* kagome-staircase nickel orthovanadate: r2SCAN+U shifted to the HSE06 gap long-wavelength index of refraction 2.23, clamped-ion dielectric permittivity ε(∞) 4.97, RI at 589 nm 2.32, double refraction at long wavelengths 0.035, birefringence Δn at 589 nm 0.032, Abbe number (ν_d) 19
* monoclinic K1 Li1 O3 Pu1 (space group P2_1/m): r2SCAN shifted to the HSE06 gap long-wavelength index of refraction 1.86, clamped-ion dielectric permittivity ε(∞) 3.48, RI at 589 nm 1.94, double refraction at long wavelengths 0.259, birefringence Δn at 589 nm 0.344, Abbe number (ν_d) 11
* monoclinic Cl8 Ga2 Ni1 (space group C2/c): r2SCAN+U+rVV10 shifted to the HSE06 gap long-wavelength index of refraction 1.78, clamped-ion dielectric permittivity ε(∞) 3.17, RI at 589 nm 1.81, double refraction at long wavelengths 0.043, birefringence Δn at 589 nm 0.047, Abbe number (ν_d) 37
* NiAl2S4 (space group R-3m): r2SCAN+rVV10 shifted to the HSE06 gap long-wavelength index of refraction 2.40, clamped-ion dielectric permittivity ε(∞) 5.75, RI at 589 nm 2.58, double refraction at long wavelengths 0.044, birefringence Δn at 589 nm 0.122, photon energy hν at the 1 per micron onset of direct absorption 2.51 eV
* monoclinic As1 In1 K1 (space group C2/m): r2SCAN+rVV10 shifted to the HSE06 gap long-wavelength index of refraction 2.98, clamped-ion dielectric permittivity ε(∞) 8.88, RI at 589 nm 3.52, double refraction at long wavelengths 0.399, birefringence Δn at 589 nm 0.574, photon energy hν at the 1 per micron onset of direct absorption 1.23 eV
* Ca6GaN5 (space group P63/mcm): r2SCAN shifted to the HSE06 gap long-wavelength index of refraction 2.23, clamped-ion dielectric permittivity ε(∞) 4.99, RI at 589 nm 2.51, double refraction at long wavelengths 0.105, birefringence Δn at 589 nm 0.281, photon energy hν at the 1 per micron onset of direct absorption 2.13 eV
* orthorhombic O7 Sc3 Ta1 (space group Cmcm): r2SCAN shifted to the HSE06 gap long-wavelength index of refraction 2.11, clamped-ion dielectric permittivity ε(∞) 4.46, RI at 589 nm 2.16, double refraction at long wavelengths 0.074, birefringence Δn at 589 nm 0.083, Abbe number (ν_d) 32
* monoclinic K2 Se4 Tb1 Y1 (space group P2/m): r2SCAN+rVV10 shifted to the HSE06 gap long-wavelength index of refraction 2.28, clamped-ion dielectric permittivity ε(∞) 5.18, RI at 589 nm 2.42, double refraction at long wavelengths 0.121, birefringence Δn at 589 nm 0.167, photon energy hν at the 1 per micron onset of direct absorption 3.50 eV